DFT results

With r2SCAN, we obtain for H at an interstitial site in low-density amorphous InGaZnO4, ρ = 5.53 g cm⁻³ (q = -1, H attached to an O that binds Zn at 2.06 Å, In at 2.14 Å and In at 2.25 Å, with the second-nearest O 1.55 Å from H) (remark: a learned potential made the glass; this method's wavenumbers just missed their lab check) a harmonic O-H stretching frequency of 2697 1/cm, an O-H bond length of 1.017 Å and a Bader charge of H of 0.63 e. Calculations on the removal of one surface atom as WF4(g) on bare W(110) following fluorine adsorption, 4.7 × 10¹⁴ cm⁻² F added (surface unit cell of 0.85 nm²) with r2SCAN+rVV10 (remark: not checked against measurements; an upper bound) yield a removal energy of the most easily removed site found, with surface species providing any ligands of 7.91 eV. Calculations on one Ne atom in bridged organosilica glass (SiCOH) with 25% CH2 and 75% O bridges (simulated as Si32C16O48H32) (most favorable site in one cell, center to nearest glass atom 2.56 Å before insertion, shortest contact after insertion 2.60 Å for Ne–H) with r2SCAN+rVV10 (remark: not checked against measurements; the glass is a bond-switching model) yield a solution energy E_sol (gas-phase reference, negative = bound) of -0.14 eV and a ΔZPE of dissolution of 0.01 eV. Calculations on the reaction Si2H6(g) → Si2H5* + H* (dissociative adsorption) at two neighbouring rebonded atoms at a step's foot (bare Si and bare Si) on clean Si(001)-2x1, rebonded SB-stepped (surface cell area 4.73 nm²) with r2SCAN+rVV10 (remark: the steps were kept buckled, though a level form with spins is lower in some methods) yield a ZPE(TS) − ZPE(separated reactants) of -0.02 eV.